Calculated properties

Within TPSS, ordered Cd<sub>0.25</sub>Mg<sub>0.75</sub>Se<sub>0.5</sub>S<sub>0.5</sub> (space group Pm, #6) (2/2 superlattice) is found to have a reciprocal of the direction-averaged inverse hole effective mass of 0.674 m_0. Within mBJ, ordered Mg<sub>0.25</sub>Cd<sub>0.25</sub>Zn<sub>0.5</sub>O (space group Pm, #6) (1/1 superlattice) is found to have a reciprocal of the direction-averaged inverse hole effective mass of 1.222 m_0. ordered Ba<sub>0.5</sub>Sr<sub>0.5</sub>TiO<sub>3</sub> (space group P4/mmm, #123) (1/1 superlattice) was studied in revPBE (remark: doubtful), where its reciprocal of the direction-averaged inverse hole effective mass equals 1.138 m_0. SnZrS<sub>2</sub>Se<sub>2</sub> (space group P3m1, #156) was studied in rev-vdW-DF2, where its reciprocal of the direction-averaged inverse hole effective mass equals 0.607 m_0. CsSnClIBr (space group Pmmm) (1 + 1 superlattice) was studied in GGA-PBEsol, where its reciprocal of the direction-averaged inverse hole effective mass equals 0.350 m_0. Within GGA-PBE, PdCs<sub>2</sub>C<sub>2</sub> (space group P-3m1, #164) (remark: doubtful) is found to have a reciprocal of the direction-averaged inverse hole effective mass of 0.630 m_0. Within LDA, ordered BaTe<sub>0.5</sub>Se<sub>0.5</sub> (space group P4/nmm, #129) (4/4 superlattice) is found to have a reciprocal of the direction-averaged inverse hole effective mass of 0.394 m_0. HCdOCl (space group P63mc) was studied in GGA-PBE (remark: doubtful), where its reciprocal of the direction-averaged inverse hole effective mass equals 1.652 m_0. Within GGA-PBE, CuAgAl2Se4 (space group Pc) (2 + 2 superlattice) is found to have a reciprocal of the direction-averaged inverse hole effective mass of 0.397 m_0. Within SCAN, ordered YTa<sub>0.5</sub>Nb<sub>0.5</sub>O<sub>4</sub> (space group P2, #3) (1/1 superlattice) is found to have a reciprocal of the direction-averaged inverse hole effective mass of 1.797 m_0. arsenic sulfoiodide (AsSI) (space group Pnma, #62) was studied in PBE+D3(BJ), where its reciprocal of the direction-averaged inverse hole effective mass equals 0.508 m_0. Within GGA-PBE, AlScBi<sub>2</sub>O<sub>6</sub> (space group R3, #146) (1/1 superlattice) (remark: doubtful) is found to have a reciprocal of the direction-averaged inverse hole effective mass of 2.050 m_0. Within GLLB-SC, ordered SnS<sub>0.25</sub>Se<sub>0.5</sub>Te<sub>0.25</sub> (space group Pm, #6) is found to have a reciprocal of the direction-averaged inverse hole effective mass of 0.416 m_0. ordered Ga<sub>0.5</sub>Al<sub>0.5</sub>P (space group P-4m2, #115) was studied in GGA-PBEsol, where its reciprocal of the direction-averaged inverse hole effective mass equals 0.270 m_0. Within GGA-PBE, Zn2TeS (space group P-4m2) is found to have a reciprocal of the direction-averaged inverse hole effective mass of 0.230 m_0. ordered SnS<sub>0.5</sub>Se<sub>0.5</sub> (space group Pmn2<sub>1</sub>, #31) was studied in LDA, where its reciprocal of the direction-averaged inverse hole effective mass equals 0.233 m_0. Within GGA-PBEsol, Zn<sub>3</sub>Mg<sub>3</sub>S<sub>4</sub>Se<sub>2</sub> (space group R3, #146) (1/1 superlattice) is found to have a reciprocal of the direction-averaged inverse hole effective mass of 0.396 m_0. lead dibromide (PbBr<sub>2</sub>) (space group P4<sub>2</sub>/mnm, #136) was studied in GGA-PBE, where its reciprocal of the direction-averaged inverse hole effective mass equals 1.164 m_0. Within GGA-PBEsol, ordered In<sub>0.5</sub>Al<sub>0.5</sub>As<sub>0.75</sub>Sb<sub>0.25</sub> (space group C2, #5) is found to have a reciprocal of the direction-averaged inverse hole effective mass of 0.091 m_0. Within r²SCAN, MgGeAsP (space group I212121) (1 + 1 superlattice) is found to have a reciprocal of the direction-averaged inverse hole effective mass of 0.248 m_0. Within r²SCAN, ordered Sn<sub>0.25</sub>Ge<sub>0.25</sub>Si<sub>0.5</sub>O<sub>2</sub> (space group Pm, #6) (1/1 superlattice) is found to have a reciprocal of the direction-averaged inverse hole effective mass of 1.414 m_0. Within GGA-PBEsol, ordered Sn<sub>0.5</sub>Ge<sub>0.5</sub>Se<sub>0.5</sub>Te<sub>0.5</sub> (space group Pmc2<sub>1</sub>, #26) is found to have a reciprocal of the direction-averaged inverse hole effective mass of 0.257 m_0. ordered Cd<sub>0.75</sub>Zn<sub>0.25</sub>S<sub>0.5</sub>Se<sub>0.5</sub> (space group Pm, #6) was studied in GGA-PBE, where its reciprocal of the direction-averaged inverse hole effective mass equals 0.226 m_0. chalcopyrite copper gallium disulfide (space group I-42d, #122) was studied in BLYP, where its reciprocal of the direction-averaged inverse hole effective mass equals 0.330 m_0. Measurements on CuGaS2 (I-42d) find a hole mass of 0.69 m_e (chalcopyrite).